Calculated properties

At the r2SCAN level, B2 LuZn in #221 (biaxial ε∥ = -0.8%, (001) plane) shows a density of electronic states g(E) within roughly 0.2 eV on either side of the Fermi level of 0.644 states/eV per atom, an average Fermi velocity of 5.176 10⁵ m/s, an E_strained − E_unstrained of 0.744 meV/atom and a mean in-plane stress (negative in compression) of -0.711 GPa.
At the BEEF-vdW level, La3BiSe2 in P-3m1 (+0.5% biaxial strain in the (0001) plane) shows a density of electronic states g(E) within roughly 0.2 eV on either side of the Fermi level of 0.628 states/eV per atom, an E_strained − E_unstrained of 0.282 meV/atom and a mean in-plane stress (negative in compression) of 0.353 GPa.
According to r2SCAN, cubic Mg2Sc6O in #225 (under 6 GPa pressure) has a density of electronic states g(E) within roughly 0.2 eV on either side of the Fermi level of 0.873 states/eV per atom.
At the PBEsol level, orthorhombic Mn5Pd in #47 shows a density of electronic states g(E) within roughly 0.2 eV on either side of the Fermi level of 1.026 states/eV per atom.
At the HSE06 level, monoclinic TaWTi2C4 in #12 shows a density of electronic states g(E) within roughly 0.2 eV on either side of the Fermi level of 0.286 states/eV per atom.
At the SCAN+rVV10 level, Ce2Co2SnGeH2 in P4mm shows a density of electronic states g(E) within roughly 0.2 eV on either side of the Fermi level of 0.949 states/eV per atom.
According to LDA, tetragonal TiNiAl2 in #123 has a density of electronic states g(E) within roughly 0.2 eV on either side of the Fermi level of 0.495 states/eV per atom and an average Fermi velocity of 4.021 10⁵ m/s.
According to HSE06, hexagonal RePt3 in #194 (remark: doubtful) has a density of electronic states g(E) within roughly 0.2 eV on either side of the Fermi level of 0.559 states/eV per atom.
At the rVV10 level, trigonal TiPt2S2Se4 in #156 shows a density of electronic states g(E) within roughly 0.2 eV on either side of the Fermi level of 0.315 states/eV per atom.
According to vdW-DF-cx, tetragonal BaLaMn2S5 in #123 (biaxial ε∥ = +0.75%, (001) plane) has a density of electronic states g(E) within roughly 0.2 eV on either side of the Fermi level of 0.337 states/eV per atom, a spin polarization near the Fermi level of -0.62 % and a highest spin magnetic moment among all atomic sites of 3.865 μ_B.
According to r2SCAN+rVV10, rhombohedral SnSi2C2 in #160 has a density of electronic states g(E) within roughly 0.2 eV on either side of the Fermi level of 0.112 states/eV per atom.
According to PBEsol, cubic ErTl3 in #221 (remark: not the ground state) has a density of electronic states g(E) within roughly 0.2 eV on either side of the Fermi level of 2.664 states/eV per atom, an average Fermi velocity of 1.916 10⁵ m/s, a spin polarization near the Fermi level of -79.58 % and a highest spin magnetic moment among all atomic sites of 2.396 μ_B.
According to PBEsol, C15 HfMo2 has a density of electronic states g(E) within roughly 0.2 eV on either side of the Fermi level of 0.519 states/eV per atom.
At the LDA level, MgTaPdAu in P4mm shows a density of electronic states g(E) within roughly 0.2 eV on either side of the Fermi level of 0.613 states/eV per atom and an average Fermi velocity of 5.226 10⁵ m/s.
At the LAK level, tetragonal TiW2Mn in #129 (biaxial ε∥ = -1.2%, (001) plane) shows a density of electronic states g(E) within roughly 0.2 eV on either side of the Fermi level of 0.505 states/eV per atom, an E_strained − E_unstrained of 5.114 meV/atom and a mean in-plane stress (negative in compression) of -5.230 GPa.
According to HSE06, tetragonal YPd5Te in #123 has a density of electronic states g(E) within roughly 0.2 eV on either side of the Fermi level of 0.236 states/eV per atom.
According to v2-sregTM, kotulskite (palladium monotelluride) (applied [1-100]–[0001] shear of +2.25%) has a density of electronic states g(E) within roughly 0.2 eV on either side of the Fermi level of 0.494 states/eV per atom and an average Fermi velocity of 5.690 10⁵ m/s.
According to PBEsol, tetragonal Hf4Pd5In in #123 has a density of electronic states g(E) within roughly 0.2 eV on either side of the Fermi level of 0.782 states/eV per atom, a shear modulus (VRH average) of 34.32 GPa, a polycrystalline Young's modulus (Hill) of 95.50 GPa, a C11 of 174.5 GPa, a C12 of 128.9 GPa and a C13 of 133.5 GPa.
According to r2SCAN, cubic NbPd7 in #225 (under 3 GPa pressure) has a density of electronic states g(E) within roughly 0.2 eV on either side of the Fermi level of 0.748 states/eV per atom, a shear modulus (VRH average) of 79.83 GPa, a polycrystalline Young's modulus (Hill) of 213.4 GPa, a C11 of 282.4 GPa, a C12 of 185.5 GPa and a C44 of 111.5 GPa.
According to TASK, tetragonal Pd5SnGa in #123 has a density of electronic states g(E) within roughly 0.2 eV on either side of the Fermi level of 0.263 states/eV per atom.
At the PBEsol level, Pd4In3Sb in Cmmm (remark: doubtful) shows a density of electronic states g(E) within roughly 0.2 eV on either side of the Fermi level of 0.461 states/eV per atom.
At the vdW-DF2 level, LaNb2Si2C in P4/mmm shows a density of electronic states g(E) within roughly 0.2 eV on either side of the Fermi level of 0.616 states/eV per atom.
At the PBEsol level, Ru3Ir2Cu2 in R-3m shows a density of electronic states g(E) within roughly 0.2 eV on either side of the Fermi level of 0.850 states/eV per atom, a shear modulus (VRH average) of 152.0 GPa, a polycrystalline Young's modulus (Hill) of 387.8 GPa, a C11 of 578.4 GPa, a C12 of 182.7 GPa and a C13 of 147.2 GPa.
At the PBEsol level, tetragonal In2Ga2PSb3 in #99 (remark: doubtful: the cells may differ in a second way, such as a distortion that only some of them made, so their differences needn't come from the stated change) shows a density of electronic states g(E) within roughly 0.2 eV on either side of the Fermi level of 0.525 states/eV per atom.
At the r2SCAN level, θ-TaN in P-6m2 shows a density of electronic states g(E) within roughly 0.2 eV on either side of the Fermi level of 0.029 states/eV per atom.
According to PBEsol, tetragonal YMn2PbSi in #107 (constrained to the YMn2GeSi lattice) has a density of electronic states g(E) within roughly 0.2 eV on either side of the Fermi level of 0.502 states/eV per atom, a spin polarization near the Fermi level of -5.90 %, a highest spin magnetic moment among all atomic sites of 1.792 μ_B, a magnetocrystalline anisotropy energy (positive for an easy axis) of 0.304 meV/atom, a MAE density (easy axis if positive) of 3.123 MJ/m³ and a μ_orb of the most magnetic element of 0.025 μ_B.
At the WC level, Ti2CN in C2/m shows a density of electronic states g(E) within roughly 0.2 eV on either side of the Fermi level of 0.327 states/eV per atom.
At the OFR2 level, cubic IrRu7 in #225 (constrained to the IrNi7 lattice) shows a density of electronic states g(E) within roughly 0.2 eV on either side of the Fermi level of 0.710 states/eV per atom.
At the r2SCAN+rVV10 level, cubic V2CrFe in #225 (constrained to the V2MoFe lattice) (remark: doubtful) shows a density of electronic states g(E) within roughly 0.2 eV on either side of the Fermi level of 0.548 states/eV per atom, an average Fermi velocity of 3.799 10⁵ m/s, a spin polarization near the Fermi level of 7.69 % and a highest spin magnetic moment among all atomic sites of 2.323 μ_B.
At the WC level, trigonal V2Ru in #164 shows a density of electronic states g(E) within roughly 0.2 eV on either side of the Fermi level of 0.749 states/eV per atom and an average Fermi velocity of 4.310 10⁵ m/s.
At the PBEsol level, C40 tantalum disilicide (under uniaxial strain of +2% in the [11-20] direction, other dimensions fixed) shows a density of electronic states g(E) within roughly 0.2 eV on either side of the Fermi level of 0.362 states/eV per atom, an E_strained − E_unstrained of 6.527 meV/atom and a uniaxial stress (tension positive) of 7.200 GPa.
According to rev-vdW-DF2, TaPtSe4 in P-3m1 has a density of electronic states g(E) within roughly 0.2 eV on either side of the Fermi level of 0.392 states/eV per atom.